Computed values

formula & symmetry & case & method & remark & result \\
\hline
TiN(111) terminated by a full O layer in the next N positions, with H bound to one O in three & - & band of the rock of CH3 bonded to Si (the highest in wavenumber of 3 such; 3 modes per cell) at the reacting site after the step O-H* + SiMe3(NMe2) → O-SiMe3* + HNMe2, 0.9 nm² supercell & rev-vdW-DF2 & such values missed their lab check in r2SCAN+rVV10; an idealized termination; the product may have lower forms & intensity-weighted centroid of the harmonic frequencies 851 cm⁻¹ \\
hydrogen-terminated 4H-SiC(0001) with one Si-H bond per top-layer Si atom & - & etch step (*C)3Si(OH) + H2O(g) → (*C)2Si(OH)2 + *CH (H2O breaking the Si-C back bond), 0.98 nm² supercell & transition-state theory on HSE06-D3(BJ)//r2SCAN+rVV10 & r2SCAN+rVV10 missed its lab check on barriers; on the hexagonally stacked one of this polytype's two terraces & log₁₀[r(1 Torr, 25 °C)/s⁻¹] for reaction from the gas phase (r per free site) -44.4; log₁₀[r(1 Torr, 250 °C)/s⁻¹] for reaction from the gas phase (r per free site) -24.7; log₁₀[r(1 Torr, 600 °C)/s⁻¹] for reaction from the gas phase (r per free site) -14.2; log10 of the rate constant in s⁻¹ for reaction from the adsorbed state at 25 °C -40.6; log10 of the rate constant in s⁻¹ for reaction from the adsorbed state at 250 °C -18.8; log10 of the rate constant in s⁻¹ for reaction from the adsorbed state at 600 °C -7.3 \\
polar orthorhombic (Pca21) Hf0.5Zr0.5O2 with Gd on 12.5% of the cation sites and compensating vacancies on 3.12% of the O sites & - & epitaxially strained to the (111) plane of the polar phase at -2% biaxial strain, in its own lowest-energy orientation, single Hf14Zr14Gd4O62 SQS & r2SCAN+rVV10 & - & effective coordination number around O 3.4; average bond length of O 2.138 Å \\
wurtzite Al0.75Y0.25N(0001) sandwiched between short-circuited Hf(0001) electrodes & - & monodomain ordered-alloy slab of 8 cation planes, minority cations forming zigzag chains, hcp Hf strained to be commensurate with the slab & LDA on r2SCAN+rVV10 geometries & the same calculation in HSE06 missed its lab check; the electrode is strained by up to 5.0%; an interface reacted; a band edge may be pinned at the Fermi level & n-type SBH (polarization away from the interface) 0.21 eV; φ_Bn at the interface where P points from the film into the electrode 0.76 eV; hole Schottky barrier height with polarization pointing away from the interface 2.58 eV; hole Schottky barrier height with polarization pointing toward the interface 2.03 eV \\
gaseous IrF3(NH2) & - & name: amidotrifluoroiridium & G0W0@ωB97X-D3(BJ)//ωB97X-D3(BJ) & not checked against measurements & E_B of occupied level 13 (numbered from the HOMO, degenerate levels grouped) 15.6 eV; E_B of occupied level 14 (numbered from the HOMO, degenerate levels grouped) 15.6 eV; E_B of occupied level 15 (numbered from the HOMO, degenerate levels grouped) 15.7 eV; E_B of occupied level 16 (numbered from the HOMO, degenerate levels grouped) 15.9 eV; E_B of occupied level 17 (numbered from the HOMO, degenerate levels grouped) 16.9 eV; E_B of occupied level 18 (numbered from the HOMO, degenerate levels grouped) 16.9 eV \\
Si(OSiH3)F2–OSiH3 + H2O (aqueous Si–O cleavage, SiO2 cluster model) & - & associative reaction in pure water with 2 more waters included explicitly & r2SCAN-D4/SMD//B3LYP-D4 & this method missed its lab check & effective activation Gibbs energy at 25 °C (maximum rise above the lowest preceding minimum, reactants included) 48.8 kJ/mol; per-bond log10 TST rate (rate in s⁻¹) in water alone at T = 25 °C 4.2 \\
wurtzite aluminium nitride & P6_3mc & boron–yttrium defect pair (BAl–YAl), charge 0, Cs symmetry, local vibrational mode: the 3rd highest of 3, mostly of atoms other than the defect's B, in a phonon gap & RPBE at r2SCAN's lattice & its lab check passed, but had no case like this & harmonic wavenumber 603 cm⁻¹ \\
amorphous Ga2O3 & - & Ga atom (with a share of the trapped electrons; neighbours O at 1.87, 1.96 and 2.02 Å; nearest metal Ga at 2.53 Å; 5.79 Å from the defect) at interstitial H (charge -1; as a hydroxyl; nearest metals Ga at 2.5 Å, Ga at 2.5 Å, Ga at 2.7 Å, Ga at 2.9 Å and Ga at 3.1 Å) & HSE06 on r2SCAN geometries & such values missed their lab check; a learned potential made the glass; metals trap two of the electrons; the sign means little, as η is near 1 & C_Q(⁷¹Ga) -24.1 MHz; quadrupole asymmetry parameter η 1 \\
a-Ga-Zn-O (cation ratio Ga:Zn = 1:1) & - & Zn atom (with a share of the trapped electrons; neighbours O at 1.90 and 2.09 Å; nearest metal Zn at 2.62 Å; 1.56 Å from the defect) at an O vacancy (charge 0; the missing O was bonded to 1 Ga and 3 Zn; nearest metals Zn at 1.6 Å, Zn at 1.6 Å, Zn at 1.9 Å, Ga at 2.2 Å and Ga at 3.2 Å) & LAK on r2SCAN geometries & such values missed their lab check; a learned potential made the glass & electric quadrupole interaction constant C_Q(⁶⁷Zn) 36.7 MHz; quadrupole asymmetry parameter η 0.80 \\
interstitial H near the interface of SiO2 on Si(001) & - & 0.4 Å into the amorphous SiO2 from interface 1, bonded to 1 O at charge +1, bonded to 1 Si at charge -1 & DFT-HSE06 & one site in one model; shallow levels aren't counted & equilibrium trap charge state with E_F at E_v of Si 1 e; stable charge state at the Si CBM -1 e \\
abstraction reaction SnCl2 + CH3 → SnCl + CH3Cl in the gas phase & - & - & transition-state theory with Eckart tunneling on r2SCAN-D4//ωB97X-D3(BJ) & - & common logarithm of the high-pressure limiting rate coefficient in cm³ molecule⁻¹ s⁻¹ at 100 °C -19.8; common logarithm of the high-pressure limiting rate coefficient in cm³ molecule⁻¹ s⁻¹ at 200 °C -18.2; common logarithm of the high-pressure limiting rate coefficient in cm³ molecule⁻¹ s⁻¹ at 300 °C -17.2; common logarithm of the high-pressure limiting rate coefficient in cm³ molecule⁻¹ s⁻¹ at 400 °C -16.4 \\
Mo at the coincidence interface of Rh(111) with bcc Ta(110) & - & one solute atom per 0.75 nm², matched at 6:5 surface cells, rotated by 19.5°, Ta strained by -0.4% and -2.4% & DFT-PBEsol & the same calculation in r2SCAN missed its lab check; an idealized interface, with no sites tried inside the Ta; the conductor would break within itself first & ΔW_sep per solute atom (Rice-Wang), solute on the Rh fracture surface, negative for embrittlement -0.44 eV \\
gas-phase dissociative electron attachment e⁻ + Sb(NEtMe)2(OH) → Sb(NEtMe)2⁻ + OH & - & - & r2SCAN-D4//ωB97X-D3(BJ) & not checked against measurements & thermochemical threshold at 0 K 2.54 eV \\
hexagonal BN monolayer & - & reaction ZnEt2 → ZnEt* + Et* (dissociative adsorption), 1.35 nm² surface cell & r2SCAN+rVV10 & - & TS bond length of the new Zn-N bond 2.06 Å; TS bond length of the new C-B bond 1.89 Å; saddle-point distance R(Zn···C) of the bond broken in the reaction 2.14 Å \\
α-aluminum(III) oxide & - & chlorine–oxygen defect pair (Cl_O–O_i), charge 0, spin 1/2, about C1 symmetry, nucleus: Cl with 4 Al at 2.16 to 2.31 Å, part of the defect, 3.12 Å from the atom with the most spin & DD-PBE0 on HSE06 geometries & this charge is never the stable one; the isotropic part lacks core polarization & Fermi contact term for ³⁵Cl -3.06 MHz; axial part b of the chlorine-35 hyperfine interaction (where A∥ = a + 2b) 0.14 MHz \\
second intermediate in the aqueous cleavage of the Si-N bond of Si(NHSiH3)(NH2)2-NHSiH3 (a cluster model of silicon nitride) by F⁻ with NH4⁺ & - & 3 further explicit waters, etchant at 1 mol/L, its parts already together, associative path; at this point: adduct & B3LYP-D4/C-PCM & - & Si–N(leaving group) distance 2.055 Å; Si-F bond length (entering group) 1.723 Å; bond angle between the newly attached and departing groups 179 deg \\
perovskite SrTiO3 with 4 Ba for Sr in 8 formula units & - & one quasi-random cell, (110) film clamped to the lattice of SrRuO3, space group Ama2, pseudocubic axes a ≤ b & DFT (LDA) & the same calculation in PBEsol on the r2SCAN+rVV10 structure missed its lab check; functionals give different space groups; for one orientation of the dopants & high-frequency dielectric constant along a 6.32; ε^∞_bb 6.32; high-frequency dielectric constant along c 6.49 \\
distorted-rutile niobium(IV) oxide & I4_1/a & carbon substitutional on oxygen (CO), site 16f (3 × Nb, mean bond length 2.04 Å) & r2SCAN with HSE06 band edges & a further charge may be stable; a lower state may be missing & most positive stable charge state 0.00 e; lowest thermodynamically stable charge state -2 e \\
reaction Pt(CH3)3(Cp)* → Pt(CH3)3* + (Cp)* on Pt(111) & - & - & optB88-vdW//rev-vdW-DF2 & this method puts whole depositions too far uphill & reaction energy relative to isolated adsorbed species, without coadsorbate interactions -2.38 eV \\
hydroxylated wurtzite ZnO(0001), with 5.6 bridging OH per nm² & - & surface O atom (bonded to H and Zn, and to Zn of the adsorbate; donating an H bond to O; 0.6 Å above the adsorbate-free surface's top heavy atom) beside the adsorbed product of the step O-ZnEt* + H2O2 → O-Zn(OEt)* + H2O (earlier: ZnEt2 binds at O-H and loses Et as C2H6), coverage 0.92 per nm² & PBEsol ΔSCF on r2SCAN+rVV10 geometries & its lab check passed, but had no case like this; the slab has an unscreened polarization field; the slab's own field lowers the top's lines by roughly 0.2 eV against the substrate's; the product may have lower forms & O 1s binding energy (referenced to the vacuum level of the adsorbate-free surface, calibrated to one measured line) 534.43 eV; XPS chemical shift of O 1s from the substrate component 0.90 eV \\
gas-phase dissociation PH2(hmds)⁻ (in loosely held pieces) → PH2⁻ + hmds & - & hmds: bis(trimethylsilyl)amido & ωB97M-V//ωB97X-D3(BJ) & not checked against measurements; the ion is at best metastable & fragmentation energy at 0 K 1.78 eV \\
Ni vacancy on Al-terminated D513 Ni2Al3(10-11) & - & bulk-truncated surface, most stable termination & RPBE & the same calculation in r2SCAN missed its lab check on pure metals' adatoms; a lower path may exist; may not be converged with the cell's size & migration energy along [010] 1.62 eV; effective diffusion barrier along [010], formation energy plus migration barrier, stoichiometric crystal at 300 °C 1.94 eV; diffusion barrier along [010] measured from the lowest-energy metastable state on the pathway 1.58 eV \\
low-cristobalite SiO2(101) with 4.9 single silanol groups per square nanometre & - & reaction Fe(CO)5 → Fe(CO)4* + CO (neutral ligand's displacement), surface cell area 1.63 nm² & rev-vdW-DF2//r2SCAN+rVV10 & not checked against measurements & adsorption energy before reaction (negative if bound) -0.42 eV; overall reaction energy, from separated reactants to separated products 1.05 eV; E_rxn with the gaseous product still adsorbed, relative to the separated reactants 0.82 eV; desorption energy of the gaseous product 0.23 eV \\
GaAl7N8 & Cm & Ce on Al's site, an ordered alloy, on the 4b site with 4 N neighbours at a mean 1.89 Å & DFT-r2SCAN & - & net atomic charge of Ce from Bader analysis, defect charge state +1 2.04 e; net atomic charge of Ce from Bader analysis, defect charge state 0 1.78 e; net atomic charge of Ce from Bader analysis, defect charge state -1 1.45 e \\
amorphous phase of In-Ga-Zn-O with 5:1:3 cation stoichiometry & - & O atom (bonded to 3 In and 1 Zn; 3.84 Å from the defect) at an O vacancy (charge +2; the missing O was bonded to 2 In and 2 Zn; nearest metals In at 2.1 Å, Zn at 2.2 Å, In at 2.6 Å, Zn at 2.8 Å and In at 3.4 Å) & HSE06 on r2SCAN geometries & such values missed their lab check; a learned potential made the glass & ¹⁷O quadrupole coupling C_Q (eQV_zz/h) -2.39 MHz \\
amorphous InGaZnO4 cooled from the melt at 270 K/ps & - & O atom (bonded to 2 In and 2 Zn; 2.72 Å from the defect) at an O vacancy with one H 4.0 Å away (charge +1; as H on metal; the missing O was bonded to 1 In and 2 Zn; the metals nearest to the vacant site are Zn at 1.8 Å, In at 2.2 Å, Zn at 2.3 Å, In at 2.8 Å and Ga at 3.1 Å) & HSE06 on r2SCAN geometries & such values missed their lab check; a learned potential made the glass; includes a lasting rearrangement of the glass; the sign means little, as η is near 1 & ¹⁷O quadrupole coupling C_Q (eQV_zz/h) -2.34 MHz \\
reaction Ir(C2H4)2(Cp)* + O* → Ir(cyclo[CCHCHCHCH])(C2H4)2* + OH* on Ir(111) precovered with 7.4 O per nm² & - & 1.61 nm² surface supercell & RPBE//rev-vdW-DF2 & - & energy barrier measured from the isolated adsorbed reactants 0.77 eV \\
a-In-Ga-O (cation ratio In:Ga = 2:1) & - & O atom (neighbours Ga at 1.90 Å (which has 4 O), In at 2.06 Å (4 O), In at 2.16 Å (5 O); 2.0 Å from the defect) at an O vacancy holding one H (charge -1; as H on metal; the missing O was bonded to 3 In and 1 Ga; nearest metals In at 1.9 Å, Ga at 2.1 Å, In at 2.1 Å, In at 2.6 Å and In at 3.3 Å) & LAK on r2SCAN geometries & such values missed their lab check; a learned potential made the glass; the structure isn't a minimum in HSE06; it may ionize in a larger cell; metals trap two of the electrons, and in HSE06 such forms are almost never as stable as charge +1; the sign means little, as η is near 1 & ¹⁷O quadrupole coupling C_Q (eQV_zz/h) -4.84 MHz; quadrupole asymmetry parameter η 0.85 \\
α-dibismuth tritelluride & - & zinc substitutional on bismuth (ZnBi) & r2SCAN+rVV10 with HSE06 band edges + a hydrogenic model with r2SCAN's band mass & spin-orbit coupling matters here, and is left out; this method missed its lab check & (1−/0) charge transition level above the VBM 0.00 eV; (1−/0) charge transition level below the CBM 0.84 eV \\
boron monophosphide (BP) & F-43m & (100) cleavage, split across an interplanar gap of 1.13 Å, exposing phosphorus on one face and boron on the opposite face & DFT-r2SCAN & not checked against measurements & theoretical cohesive strength for rigid-block separation 71.5 GPa; opening displacement at peak traction 0.6 Å \\
gaseous In(OH)(Me-amd)2 & - & name: bis(N,N'-dimethylacetamidinato)(hydroxo)indium & G0W0@ωB97X-D3(BJ)//ωB97X-D3(BJ) & not checked against measurements & E_B of occupied level 20 (numbered from the HOMO, degenerate levels grouped) 23.3 eV; E_B of occupied level 21 (numbered from the HOMO, degenerate levels grouped) 23.7 eV; E_B of occupied level 22 (numbered from the HOMO, degenerate levels grouped) 26.4 eV; E_B of occupied level 23 (numbered from the HOMO, degenerate levels grouped) 28.4 eV; E_B of occupied level 24 (numbered from the HOMO, degenerate levels grouped) 28.9 eV \\
1T-hafnium(IV) sulfide & P-3m1 & barium substitutional on hafnium (BaHf) & r2SCAN+rVV10 & - & net atomic charge of Ba from Bader analysis, defect charge state +2 1.54 e; net atomic charge of Ba from Bader analysis, defect charge state 0 1.47 e; net atomic charge of Ba from Bader analysis, defect charge state -1 1.41 e; net atomic charge of Ba from Bader analysis, defect charge state -2 1.33 e \\